First-principles data

Crystal, Symmetry, Case, Functional, Result
Ge/AlAs0.75P0.25 on GaAs(110), -, -, HSE06+SOC, valence band offset E_v(Ge) − E_v(AlAs0.75P0.25) 1.34 eV; theoretical energy gap of Ge 0.711 eV; theoretical energy gap of AlAs0.75P0.25 1.98 eV
Mg4HgAl2Te8, I-4m2, carriers: electrons, "HSE06 with spin-orbit coupling where it matters, over all directions", m_e* 0.17 m0
tetragonal BaTiO3(110)/zircon-type NbBO4(100), -, -, r²SCAN+rVV10, work of separation 1.87 J/m^2; shortest nearest-neighbor distance across the interface 2.01 angstrom; interfacial dipole -2.15 eV
Nb(110) on top of polar orthorhombic hafnia-type ZrO2(100), -, -, r²SCAN+rVV10, interfacial spacing d 1.38 angstrom